DFT results

Task: estimate the DFT-r2SCAN result for strontium rhodium copper antimonide (Sr2Rh3CuSb4) [#115].
Answer: ε_2^inter(0.5 eV) 55, ε_2^inter(0.75 eV) 38, ε_2^inter(1 eV) 25, ε_2^inter(1.25 eV) 18, ε_2^inter(1.5 eV) 14 and ε_2^inter(2 eV) 7.6

Q: What does DFT-r2SCAN give for the Hf-Ir-Ga compound Hf3IrGa3 [#63]?
A: The ε_2^inter(3 eV) is 11 and the ε_2^inter(5 eV) is 9.3.

Q: What does r2SCAN+U give for bismuth copper nickel oxide (BiCu3Ni4O12) [#204]?
A: The ε_2^inter(0.5 eV) is 26, the ε_2^inter(0.75 eV) is 16, the ε_2^inter(1 eV) is 14, the ε_2^inter(1.25 eV) is 9.5, the ε_2^inter(1.5 eV) is 8.3 and the ε_2^inter(2 eV) is 7.2.

Q: What does DFT-r2SCAN give for Pd6BP [#163]?
A: The ε_2^inter(3 eV) is 11 and the ε_2^inter(5 eV) is 7.5.

Q: What does DFT-r2SCAN give for the Ba-Au-Sn compound BaAu2Sn2 [#129]?
A: The ε_2^inter(0.5 eV) is 58, the ε_2^inter(0.75 eV) is 27, the ε_2^inter(1 eV) is 19, the ε_2^inter(1.25 eV) is 20, the ε_2^inter(1.5 eV) is 19 and the ε_2^inter(2 eV) is 14.

Q: What does DFT-r2SCAN give for Ti4Ir5Al [P4/mmm]?
A: The ε_2^inter(3 eV) is 22 and the ε_2^inter(5 eV) is 14.

Task: estimate the DFT-r2SCAN result for the Zr-Ta-Al compound ZrTaAl4 [#216].
Answer: ε_2^inter(3 eV) 18 and ε_2^inter(5 eV) 13

Q: What does DFT-r2SCAN give for the Cu-Au-Al compound Cu4Au5Al [#123]?
A: The ε_2^inter(0.5 eV) is 109, the ε_2^inter(0.75 eV) is 51, the ε_2^inter(1 eV) is 23, the ε_2^inter(1.25 eV) is 15, the ε_2^inter(1.5 eV) is 9.9 and the ε_2^inter(2 eV) is 6.6.

Q: What does r2SCAN+rVV10 give for BaSrSb2As2 [#6]?
A: The ε_2^inter(3 eV) is 8.6 and the ε_2^inter(5 eV) is 8.2.

Q: What does DFT-r2SCAN give for the Ca-Cu-Sn compound Ca3Cu2Sn3 [#63]?
A: The ε_2^inter(3 eV) is 10 and the ε_2^inter(5 eV) is 5.9.

Task: estimate the DFT-r2SCAN result for Ti7SiN8 [#225].
Answer: ε_2^inter(3 eV) 2.8 and ε_2^inter(5 eV) 5.9

Task: estimate the DFT-r2SCAN result for the Ba-Cu-Al compound BaCuAl2 [#160].
Answer: ε_2^inter(0.5 eV) 17, ε_2^inter(0.75 eV) 25, ε_2^inter(1 eV) 29, ε_2^inter(1.25 eV) 24, ε_2^inter(1.5 eV) 15 and ε_2^inter(2 eV) 14

Task: estimate the DFT-r2SCAN result for niobium vanadium boride (NbV2B4) [#71].
Answer: ε_2^inter(3 eV) 14 and ε_2^inter(5 eV) 10

Q: What does DFT-r2SCAN give for tantalum nickel germanide (Ta2NiGe) [#2]?
A: The ε_2^inter(0.5 eV) is 67, the ε_2^inter(0.75 eV) is 43, the ε_2^inter(1 eV) is 39, the ε_2^inter(1.25 eV) is 32, the ε_2^inter(1.5 eV) is 23 and the ε_2^inter(2 eV) is 21.

Q: What does DFT-r2SCAN give for the Ca-Pd compound CaPd2 [#194]?
A: The ε_2^inter(3 eV) is 12 and the ε_2^inter(5 eV) is 4.6.

Q: What does DFT-r2SCAN give for the Hf-Ru-Zn compound Hf2RuZn [#123]?
A: The ε_2^inter(3 eV) is 15 and the ε_2^inter(5 eV) is 11.

Q: What does r2SCAN+rVV10 give for SrSnBi [Cm]?
A: The ε_2^inter(3 eV) is 13 and the ε_2^inter(5 eV) is 5.8.

Q: What does DFT-r2SCAN give for the Ba-Au-In compound Ba2Au2In3 [#12]?
A: The ε_2^inter(0.5 eV) is 71, the ε_2^inter(0.75 eV) is 47, the ε_2^inter(1 eV) is 40, the ε_2^inter(1.25 eV) is 34, the ε_2^inter(1.5 eV) is 24 and the ε_2^inter(2 eV) is 16.

Q: What does DFT-r2SCAN give for Sc6SiS5 [#12]?
A: The ε_2^inter(3 eV) is 6.4 and the ε_2^inter(5 eV) is 5.6.

Task: estimate the DFT-r2SCAN result for the Mo-Rh-Pt compound Mo2Rh2Pt5 [#12].
Answer: ε_2^inter(0.5 eV) 135, ε_2^inter(0.75 eV) 94, ε_2^inter(1 eV) 73, ε_2^inter(1.25 eV) 62, ε_2^inter(1.5 eV) 62 and ε_2^inter(2 eV) 48

Task: estimate the DFT-r2SCAN result for the Ir-Pt-Cu compound IrPtCu2 [#166].
Answer: ε_2^inter(3 eV) 12 and ε_2^inter(5 eV) 5.5

Task: estimate the DFT-r2SCAN result for the Mg-Zn-Ga compound Mg6ZnGa2 [#71].
Answer: ε_2^inter(0.5 eV) 81, ε_2^inter(0.75 eV) 43, ε_2^inter(1 eV) 24, ε_2^inter(1.25 eV) 12, ε_2^inter(1.5 eV) 6.4 and ε_2^inter(2 eV) 4.7

Q: What does DFT-r2SCAN give for Ca4Ag2In [P63/mmc]?
A: The ε_2^inter(0.5 eV) is 80, the ε_2^inter(0.75 eV) is 60, the ε_2^inter(1 eV) is 48, the ε_2^inter(1.25 eV) is 24, the ε_2^inter(1.5 eV) is 16 and the ε_2^inter(2 eV) is 7.4.

Task: estimate the DFT-r2SCAN result for the Ca-Zn-In compound Ca2ZnIn2 [#12].
Answer: ε_2^inter(0.5 eV) 42, ε_2^inter(0.75 eV) 28, ε_2^inter(1 eV) 26, ε_2^inter(1.25 eV) 25, ε_2^inter(1.5 eV) 28 and ε_2^inter(2 eV) 17

Task: estimate the DFT-r2SCAN result for the Mg-Pt-Cu compound Mg2PtCu [#225].
Answer: ε_2^inter(3 eV) 6.2 and ε_2^inter(5 eV) 3.5

Task: estimate the DFT-r2SCAN result for the Hf-Ir compound Hf3Ir5 [#65].
Answer: ε_2^inter(0.5 eV) 52, ε_2^inter(0.75 eV) 35, ε_2^inter(1 eV) 27, ε_2^inter(1.25 eV) 29, ε_2^inter(1.5 eV) 28 and ε_2^inter(2 eV) 25

Task: estimate the DFT-r2SCAN result for the Y-Ta-Ni compound Y2TaNi9 [#123].
Answer: ε_2^inter(0.5 eV) 8.6, ε_2^inter(0.75 eV) 7.2, ε_2^inter(1 eV) 19, ε_2^inter(1.25 eV) 27, ε_2^inter(1.5 eV) 38 and ε_2^inter(2 eV) 39

Q: What does DFT-r2SCAN give for the Zr-Cu-Ag-Al compound ZrCuAgAl [#216]?
A: The ε_2^inter(0.5 eV) is 0.97, the ε_2^inter(0.75 eV) is 5.0, the ε_2^inter(1 eV) is 11, the ε_2^inter(1.25 eV) is 16, the ε_2^inter(1.5 eV) is 20 and the ε_2^inter(2 eV) is 14.

Task: estimate the DFT-r2SCAN result for the Ca-Ce-Pt compound CaCePt4 [#216].
Answer: ε_2^inter(3 eV) 16 and ε_2^inter(5 eV) 6.5

Q: What does DFT-r2SCAN give for calcium platinum silicide (CaPt2Si4) [#62]?
A: The ε_2^inter(0.5 eV) is 48, the ε_2^inter(0.75 eV) is 29, the ε_2^inter(1 eV) is 23, the ε_2^inter(1.25 eV) is 20, the ε_2^inter(1.5 eV) is 20 and the ε_2^inter(2 eV) is 20.

Task: estimate the DFT-r2SCAN result for the Ca-Ir-Sn compound CaIr3Sn7 [#167].
Answer: ε_2^inter(0.5 eV) 23, ε_2^inter(0.75 eV) 18, ε_2^inter(1 eV) 24, ε_2^inter(1.25 eV) 23, ε_2^inter(1.5 eV) 23 and ε_2^inter(2 eV) 23

Task: estimate the DFT-r2SCAN result for Sc6As3P2Te [#12].
Answer: ε_2^inter(3 eV) 12 and ε_2^inter(5 eV) 9.4